First-principles data

Crystal; System; Functional; Remark; Result
polar Pca2₁ HfO2 with cation-site Nb and anion-site N fractions of 3.12% and 1.56% respectively; stress-free, one quasi-random Hf31NbO63N cell; HSE06 on r²SCAN+rVV10 geometries; not checked against measurements; calculated VBM–CBM gap (counting any defect levels) 4.63 eV
GaAs; complex formed by an As vacancy and a Ga vacancy, charge -1, spin 1/2, about Cs symmetry, nucleus: As with 4 Ga at 2.45 to 2.47 Å, 2.47 Å from the atom with the most spin; HSE06; this charge is never the stable one; "⁷⁵As nuclear quadrupole coupling constant -16.6 MHz; nuclear quadrupole coupling asymmetry η 0.71; spin-up minus spin-down electron count in the atom's Voronoi cell 0.056 electrons; spin-up minus spin-down s occupation in the atom's PAW sphere 0.003 electrons; local p-channel spin population (PAW-sphere projection) 0.023 electrons; Nd↑ − Nd↓ in the atom's PAW sphere 0.002 electrons"
α-cristobalite SiO2(101) slab with single (Q3) silanols at a coverage of 4.9 nm⁻²; "surface O atom (bonded to Si, and to Al of the adsorbate; 0.3 Å below the adsorbate-free surface's top heavy atom) beside the adsorbed product of the step O-AlMe2* + H → O-AlMe* + CH4 (earlier: AlMe3 monomer binds at O-H and loses Me as CH4), coverage 0.61 per nm²"; r²SCAN on r²SCAN+rVV10 geometries; the product may have lower forms; "net Bader charge of the oxygen atom in the ground state -1.64 e; Bader charge on core-ionised O, counting the hole's positive charge -0.92 e"
Ga(CH3)3 + H2O2 → Ga(CH3)2(OOH) + CH4 (gas-phase protonolysis); -; ωB97X-D3(BJ); -; "entropy of reaction at 298 K and 1 bar -9.9 J/(mol K); zero-point energy correction to the reaction enthalpy 0.3 kJ mol⁻¹"
wurtzite BeO; C interstitial, in the lowest form on its migration path; PBEsol; "a rival form or path lies close; not checked against measurements"; "Ω_rel for q = -2 with EF at the valence-band maximum 19.3 Å3; defect relaxation volume in charge state -2 at EF = E_CBM 3.9 Å3"
free-standing HfO2 slab (parent phase: polar orthorhombic Pca21, orientation: (111), cation layers: 5); polar axis c, with 4 × (O replaced by NH) on each face per 45 Å² cell; r²SCAN+rVV10; not checked against measurements; "average metal–nitrogen bond distance for N bonded to 3 cations at the positively poled surface 2.12 Å; average q_Bader of N bound to 3 cations (P+ face) -1.73 e; average M–NH distance for NH bridging 3 metal centers on the P+ side 2.28 Å; mean Bader charge on NH bonded to 3 cations at the positive polar face -1.26 e; average M–NH2 distance for NH2 bridging 2 metal centers on the P+ side 2.31 Å; mean Bader charge on NH2 bonded to 2 cations at the positive polar face -0.67 e"
interstitial hydrogen near the interface between amorphous Al2O3 and the underlying amorphous InGa3Zn2O8; 1.4 Å into the amorphous InGa3Zn2O8 from interface 2, bonded to 1 O at charge +1, bonded to 2 Ga at charge -1; HSE06; "one site in one model; a metastable level; the glass itself may hold the carrier; this method missed its lab check; includes rebonding"; "Franck–Condon (vertical) transition level from charge -1 to 0, above Ev of a-InGa3Zn2O8 0.23 eV; relaxation energy after the vertical transition from charge -1 to 0 1.72 eV; ΔQ = (Σ mi ΔR_i²)^½ between charge states 0 and -1 15.4 amu^½ Å"
In-Ga-Zn oxide (amorphous, 4:2:3 metal atomic ratio); "Ga atom (bonded to 4 O; 3.66 Å from the defect) at an O vacancy holding two H (charge 0; as two H on metals; the missing O was bonded to 3 In; nearest metals In at 1.9 Å, In at 2.2 Å, In at 2.3 Å, Zn at 2.9 Å and Zn at 3.2 Å)"; r²SCAN; "such values missed their lab check; a learned potential made the glass"; "⁷¹Ga NMR quadrupolar coupling parameter C_Q 16.7 MHz; asymmetry parameter of the nuclear quadrupole interaction 0.21"
stack of HfO2 (monoclinic, (010) orientation) between TiN(001) electrodes with its oxygen content raised by 3.7 atoms/nm²; "O vacancy (2.0 Å into the monoclinic HfO2(010) from the electrode's outer plane; nearest its centre are Hf at 2.3 Å, Ti at 2.3 Å and Hf at 2.4 Å) in a stack"; PBEsol on r²SCAN geometries; "atoms' shifts narrowly missed their lab check; one small model of the interface; a lower structure may be missing"; "defect-induced Hf 4f BE shift in the initial-state approximation (one atom, 2.3 Å from the defect center) 0.27 eV; defect-induced Ti 2p BE shift in the initial-state approximation (one atom, 2.3 Å from the defect center) -0.63 eV; defect-induced Hf 4f BE shift in the initial-state approximation (one atom, 2.4 Å from the defect center) 0.00 eV; defect-induced O 1s BE shift in the initial-state approximation (one atom, 2.4 Å from the defect center) 0.10 eV; defect-induced O 1s BE shift in the initial-state approximation (one atom, 2.5 Å from the defect center) 0.39 eV; initial-state contribution to the defect-induced O 1s binding-energy shift ΔEB, averaged over 2 atoms at a distance of 2.7 Å from the defect center 0.17 eV"
rutile (TiO2); Ga incorporated on the Ti sublattice, charge 0, spin 1/2, about C1 symmetry, nucleus: Ti with 6 O at 1.84 to 2.14 Å, 2.14 Å from the atom with the most spin; HSE06; -; "⁴⁷Ti Fermi contact term a_iso 2.82 MHz; axial component of the ⁴⁷Ti hyperfine tensor, (A∥ − a_iso)/2 -0.17 MHz; e²qQ/h of ⁴⁷Ti -15.9 MHz; nuclear quadrupole coupling asymmetry η 0.34; spin-up minus spin-down electron count in the atom's Voronoi cell -0.020 electrons; spin-up minus spin-down s occupation in the atom's PAW sphere -0.001 electrons"
clean α-Al2O3(0001) slab; "C atom (in C3H8N; bonded to 2 H, N and C) of the adsorbed product of the step Hf(NEtMe)4 → Hf(NEtMe)3* + NEtMe*, coverage 0.73 per nm²"; r²SCAN ΔSCF on r²SCAN+rVV10 geometries; "not checked against measurements; the product may have lower forms"; "C 1s binding energy shift relative to C bonded to 2 H, N and C in gas-phase Hf(NEtMe)4 -1.31 eV; initial-state part of the C 1s shift (relative to C bonded to 2 H, N and C in gaseous Hf(NEtMe)4) -0.63 eV; final-state (screening) part of the C 1s shift (relative to C bonded to 2 H, N and C in gaseous Hf(NEtMe)4) -0.68 eV"
In-Ga-Zn oxide (amorphous, 1:1:4 metal atomic ratio); "O atom (bonded to 1 In, 1 Ga and 2 Zn; 3.90 Å from the defect) at an O vacancy holding two H (charge 0; as two H on metals; the missing O was bonded to 2 Ga and 1 Zn; nearest metals Zn at 1.9 Å, Ga at 1.9 Å, Ga at 2.1 Å, Ga at 3.0 Å and Ga at 3.1 Å)"; HSE06 on r²SCAN geometries; "such values missed their lab check; a learned potential made the glass; includes a lasting rearrangement of the glass"; ¹⁷O quadrupole coupling constant (C_Q) -1.63 MHz